Within detailed balance with unit sticking on RPBE//rev-vdW-DF2, adsorbed C2H2 on the Si termination of C49-TiSi2(021) (indexed with a < c < b) (remark: the same calculation in rev-vdW-DF2 missed its lab check on binding energies) is found to have a log10 of the desorption rate constant in s⁻¹ (200 °C) of -0.8, a log10 of the desorption rate constant in s⁻¹ (300 °C) of 2.4 and a log10 of the desorption rate constant in s⁻¹ (400 °C) of 4.5. Within detailed balance with unit sticking on optB88-vdW//rev-vdW-DF2, AlHCl2_ads on molybdenum (110) (remark: the same calculation in rev-vdW-DF2 missed its lab check on binding energies; some starts fell apart, so it may be short-lived) is found to have a log10 of the desorption rate constant in s⁻¹ (200 °C) of -9.7, a log10 of the desorption rate constant in s⁻¹ (300 °C) of -5.1 and a log10 of the desorption rate constant in s⁻¹ (400 °C) of -2.0. Within detailed balance with unit sticking on RPBE//rev-vdW-DF2, C2H2_ads on rhodium (211) (remark: the same calculation in rev-vdW-DF2 missed its lab check on binding energies) is found to have a log10 of the desorption rate constant in s⁻¹ (200 °C) of -6.4, a log10 of the desorption rate constant in s⁻¹ (300 °C) of -2.3 and a log10 of the desorption rate constant in s⁻¹ (400 °C) of 0.5. Within detailed balance with unit sticking on optB88-vdW//rev-vdW-DF2, Si3H8 adsorbed on Si-terminated MnP-type RhSi(011) (axes b < a < c) (remark: the same calculation in rev-vdW-DF2 missed its lab check on binding energies; some starts fell apart, so it may be short-lived) is found to have a log10 of the desorption rate constant in s⁻¹ (200 °C) of 9.6, a log10 of the desorption rate constant in s⁻¹ (300 °C) of 11.3 and a log10 of the desorption rate constant in s⁻¹ (400 °C) of 12.4. AlI3 adsorbed on the (110) facet of Al3Ti with Al as the terminating layer was studied in detailed balance with unit sticking on r²SCAN+rVV10//rev-vdW-DF2 (remark: the same calculation in rev-vdW-DF2 missed its lab check on binding energies; some starts fell apart, so it may be short-lived), where its log10 of the desorption rate constant in s⁻¹ (200 °C) equals -8.6, its log10 of the desorption rate constant in s⁻¹ (300 °C) equals -4.2 and its log10 of the desorption rate constant in s⁻¹ (400 °C) equals -1.1. Within detailed balance with unit sticking on r²SCAN+rVV10//rev-vdW-DF2, CF2O adsorbed on Ir(211) (remark: the same calculation in rev-vdW-DF2 missed its lab check on binding energies) is found to have a log10 of the desorption rate constant in s⁻¹ (200 °C) of 3.2, a log10 of the desorption rate constant in s⁻¹ (300 °C) of 5.5 and a log10 of the desorption rate constant in s⁻¹ (400 °C) of 7.2. Within detailed balance with unit sticking on optB88-vdW//rev-vdW-DF2, SiCl3CH3 adsorbed on the Co/Si termination of CoSi(100) (remark: the same calculation in rev-vdW-DF2 missed its lab check on binding energies; an adsorbed state has a lower form, perhaps behind a barrier) is found to have a log10 of the desorption rate constant in s⁻¹ (200 °C) of 8.9, a log10 of the desorption rate constant in s⁻¹ (300 °C) of 10.2 and a log10 of the desorption rate constant in s⁻¹ (400 °C) of 11.0. Within detailed balance with unit sticking on RPBE//rev-vdW-DF2, CH3NC(CH3)NCH2_ads on ruthenium (10-11) (remark: the same calculation in rev-vdW-DF2 missed its lab check on binding energies) is found to have a log10 of the desorption rate constant in s⁻¹ (200 °C) of -3.1, a log10 of the desorption rate constant in s⁻¹ (300 °C) of 0.7 and a log10 of the desorption rate constant in s⁻¹ (400 °C) of 3.4. Rh(acac)3 adsorbed on Al/Rh-terminated RhAl(110) (acac: acetylacetonate) was studied in detailed balance with unit sticking on rev-vdW-DF2 (remark: this method missed its lab check on binding energies), where its log10 of the desorption rate constant in s⁻¹ (200 °C) equals 9.6, its log10 of the desorption rate constant in s⁻¹ (300 °C) equals 11.6 and its log10 of the desorption rate constant in s⁻¹ (400 °C) equals 13.0. MoOCl* on tetragonal MoSi2(110) (Mo/Si termination) was studied in detailed balance with unit sticking on rev-vdW-DF2 (remark: this method missed its lab check on binding energies), where its log10 of the desorption rate constant in s⁻¹ (200 °C) equals -38.4, its log10 of the desorption rate constant in s⁻¹ (300 °C) equals -28.5 and its log10 of the desorption rate constant in s⁻¹ (400 °C) equals -21.5. Within detailed balance with unit sticking on RPBE//rev-vdW-DF2, AlBrI2 adsorbed on the (110) facet of Al3Ta with Al as the terminating layer (remark: the same calculation in rev-vdW-DF2 missed its lab check on binding energies) is found to have a log10 of the desorption rate constant in s⁻¹ (200 °C) of 1.7, a log10 of the desorption rate constant in s⁻¹ (300 °C) of 4.5 and a log10 of the desorption rate constant in s⁻¹ (400 °C) of 6.3. IrF5 adsorbed on the Al/Ir termination of IrAl(110) was studied in detailed balance with unit sticking on RPBE//rev-vdW-DF2 (remark: the same calculation in rev-vdW-DF2 missed its lab check on binding energies; some starts fell apart, so it may be short-lived), where its log10 of the desorption rate constant in s⁻¹ (200 °C) equals -29.4, its log10 of the desorption rate constant in s⁻¹ (300 °C) equals -20.9 and its log10 of the desorption rate constant in s⁻¹ (400 °C) equals -15.1. cyclic surface species [CH(SiI3)CHCHCHCH] on the Si termination of Mo3Si(110) was studied in detailed balance with unit sticking on r²SCAN+rVV10//rev-vdW-DF2 (remark: the same calculation in rev-vdW-DF2 missed its lab check on binding energies), where its log10 of the desorption rate constant in s⁻¹ (200 °C) equals -5.4, its log10 of the desorption rate constant in s⁻¹ (300 °C) equals -1.3 and its log10 of the desorption rate constant in s⁻¹ (400 °C) equals 1.5. Ni(iPr-amd)2 adsorbed on Ni/Si-terminated NiSi(111) (iPr-amd: N,N'-diisopropylacetamidinate) was studied in detailed balance with unit sticking on r²SCAN+rVV10//rev-vdW-DF2 (remark: the same calculation in rev-vdW-DF2 missed its lab check on binding energies), where its log10 of the desorption rate constant in s⁻¹ (200 °C) equals -19.1, its log10 of the desorption rate constant in s⁻¹ (300 °C) equals -12.0 and its log10 of the desorption rate constant in s⁻¹ (400 °C) equals -7.0. cyclo[CH2CH2CH2CH2CH2]* on Hf/N-terminated HfN(100) was studied in detailed balance with unit sticking on r²SCAN+rVV10//rev-vdW-DF2 (remark: the same calculation in rev-vdW-DF2 missed its lab check on binding energies; the program warned about an electronic state), where its log10 of the desorption rate constant in s⁻¹ (200 °C) equals 9.8, its log10 of the desorption rate constant in s⁻¹ (300 °C) equals 10.8 and its log10 of the desorption rate constant in s⁻¹ (400 °C) equals 11.5. WI3 adsorbed on Si-terminated tetragonal WSi2(112) was studied in detailed balance with unit sticking on RPBE//rev-vdW-DF2 (remark: the same calculation in rev-vdW-DF2 missed its lab check on binding energies), where its log10 of the desorption rate constant in s⁻¹ (200 °C) equals -27.6, its log10 of the desorption rate constant in s⁻¹ (300 °C) equals -19.6 and its log10 of the desorption rate constant in s⁻¹ (400 °C) equals -14.0. Within detailed balance with unit sticking on rev-vdW-DF2, SiH3N(CH3)2 adsorbed on Ni-terminated δ-Ni2Si(100) (axes b < a < c) (remark: this method missed its lab check on binding energies; some starts fell apart, so it may be short-lived) is found to have a log10 of the desorption rate constant in s⁻¹ (200 °C) of -4.7, a log10 of the desorption rate constant in s⁻¹ (300 °C) of -0.6 and a log10 of the desorption rate constant in s⁻¹ (400 °C) of 2.3. MoF3(ads) on β-Mo2N(001) (Mo/N-term.) was studied in detailed balance with unit sticking on optB88-vdW//rev-vdW-DF2 (remark: the same calculation in rev-vdW-DF2 missed its lab check on binding energies), where its log10 of the desorption rate constant in s⁻¹ (200 °C) equals -30.8, its log10 of the desorption rate constant in s⁻¹ (300 °C) equals -22.2 and its log10 of the desorption rate constant in s⁻¹ (400 °C) equals -16.2. Within detailed balance with unit sticking on rev-vdW-DF2, SiH3I adsorbed on Si-terminated IrSi(011) (axes b < a < c) (remark: this method missed its lab check on binding energies; some starts fell apart, so it may be short-lived) is found to have a log10 of the desorption rate constant in s⁻¹ (200 °C) of 10.0, a log10 of the desorption rate constant in s⁻¹ (300 °C) of 10.9 and a log10 of the desorption rate constant in s⁻¹ (400 °C) of 11.5. AlH2(Me-amd) adsorbed on Al/Ni-terminated NiAl(110) (Me-amd: N,N'-dimethylacetamidinate) was studied in detailed balance with unit sticking on RPBE//rev-vdW-DF2 (remark: the same calculation in rev-vdW-DF2 missed its lab check on binding energies), where its log10 of the desorption rate constant in s⁻¹ (200 °C) equals 4.1, its log10 of the desorption rate constant in s⁻¹ (300 °C) equals 6.4 and its log10 of the desorption rate constant in s⁻¹ (400 °C) equals 8.0. CH2CO adsorbed on the (111) facet of CoSi2 with Si as the terminating layer was studied in detailed balance with unit sticking on rev-vdW-DF2 (remark: this method missed its lab check on binding energies), where its log10 of the desorption rate constant in s⁻¹ (200 °C) equals 0.8, its log10 of the desorption rate constant in s⁻¹ (300 °C) equals 3.8 and its log10 of the desorption rate constant in s⁻¹ (400 °C) equals 5.9. Within detailed balance with unit sticking on r²SCAN+rVV10//rev-vdW-DF2, CH2CHCCH adspecies on the Al termination of CuAl2(001) (theta phase) (remark: the same calculation in rev-vdW-DF2 missed its lab check on binding energies) is found to have a log10 of the desorption rate constant in s⁻¹ (200 °C) of -10.6, a log10 of the desorption rate constant in s⁻¹ (300 °C) of -5.4 and a log10 of the desorption rate constant in s⁻¹ (400 °C) of -1.8. CH3CHO adsorbed on Co(0001) was studied in detailed balance with unit sticking on optB88-vdW//rev-vdW-DF2 (remark: the same calculation in rev-vdW-DF2 missed its lab check on binding energies), where its log10 of the desorption rate constant in s⁻¹ (200 °C) equals 8.0, its log10 of the desorption rate constant in s⁻¹ (300 °C) equals 9.6 and its log10 of the desorption rate constant in s⁻¹ (400 °C) equals 10.8. HCHO adsorbed on Ru/Si-terminated CsCl-type RuSi(110) was studied in detailed balance with unit sticking on r²SCAN+rVV10//rev-vdW-DF2 (remark: the same calculation in rev-vdW-DF2 missed its lab check on binding energies), where its log10 of the desorption rate constant in s⁻¹ (200 °C) equals 7.0, its log10 of the desorption rate constant in s⁻¹ (300 °C) equals 8.7 and its log10 of the desorption rate constant in s⁻¹ (400 °C) equals 9.9. Within detailed balance with unit sticking on RPBE//rev-vdW-DF2, chd adsorbed on Al-terminated RuAl(100) (chd: 1,3-cyclohexadiene) (remark: the same calculation in rev-vdW-DF2 missed its lab check on binding energies) is found to have a log10 of the desorption rate constant in s⁻¹ (200 °C) of 10.9, a log10 of the desorption rate constant in s⁻¹ (300 °C) of 12.2 and a log10 of the desorption rate constant in s⁻¹ (400 °C) of 13.0. SiH3I on Si-terminated TiSi(210) (b < c < a setting) was studied in detailed balance with unit sticking on r²SCAN+rVV10//rev-vdW-DF2 (remark: the same calculation in rev-vdW-DF2 missed its lab check on binding energies), where its log10 of the desorption rate constant in s⁻¹ (200 °C) equals -2.1, its log10 of the desorption rate constant in s⁻¹ (300 °C) equals 1.2 and its log10 of the desorption rate constant in s⁻¹ (400 °C) equals 3.5. Within detailed balance with unit sticking on rev-vdW-DF2, NiO_ads on nickel (111) (remark: this method missed its lab check on binding energies) is found to have a log10 of the desorption rate constant in s⁻¹ (200 °C) of -26.2, a log10 of the desorption rate constant in s⁻¹ (300 °C) of -18.7 and a log10 of the desorption rate constant in s⁻¹ (400 °C) of -13.5. Within detailed balance with unit sticking on RPBE//rev-vdW-DF2, AlH(CH3)I adsorbed on Al-terminated γ-TiAl(110) (remark: the same calculation in rev-vdW-DF2 missed its lab check on binding energies; some starts fell apart, so it may be short-lived) is found to have a log10 of the desorption rate constant in s⁻¹ (200 °C) of 5.3, a log10 of the desorption rate constant in s⁻¹ (300 °C) of 7.4 and a log10 of the desorption rate constant in s⁻¹ (400 °C) of 8.9. Within detailed balance with unit sticking on r²SCAN+rVV10//rev-vdW-DF2, CH3Br adsorbed on the (10-12) facet of TaSi2 with Si as the terminating layer (remark: the same calculation in rev-vdW-DF2 missed its lab check on binding energies) is found to have a log10 of the desorption rate constant in s⁻¹ (200 °C) of 10.7, a log10 of the desorption rate constant in s⁻¹ (300 °C) of 11.4 and a log10 of the desorption rate constant in s⁻¹ (400 °C) of 11.8. SiClI3 adsorbed on the (110) facet of Mo5Si3 with Si as the terminating layer was studied in detailed balance with unit sticking on r²SCAN+rVV10//rev-vdW-DF2 (remark: the same calculation in rev-vdW-DF2 missed its lab check on binding energies; some starts fell apart, so it may be short-lived), where its log10 of the desorption rate constant in s⁻¹ (200 °C) equals -7.6, its log10 of the desorption rate constant in s⁻¹ (300 °C) equals -3.3 and its log10 of the desorption rate constant in s⁻¹ (400 °C) equals -0.2. Pt(acac)2 on Pt(111) (acac: acetylacetonate) was studied in detailed balance with unit sticking on r²SCAN+rVV10//rev-vdW-DF2 (remark: the same calculation in rev-vdW-DF2 missed its lab check on binding energies), where its log10 of the desorption rate constant in s⁻¹ (200 °C) equals -13.3, its log10 of the desorption rate constant in s⁻¹ (300 °C) equals -7.4 and its log10 of the desorption rate constant in s⁻¹ (400 °C) equals -3.3. WF5_ads on tungsten (110) was studied in detailed balance with unit sticking on r²SCAN+rVV10//rev-vdW-DF2 (remark: the same calculation in rev-vdW-DF2 missed its lab check on binding energies), where its log10 of the desorption rate constant in s⁻¹ (200 °C) equals -26.4, its log10 of the desorption rate constant in s⁻¹ (300 °C) equals -18.5 and its log10 of the desorption rate constant in s⁻¹ (400 °C) equals -12.9.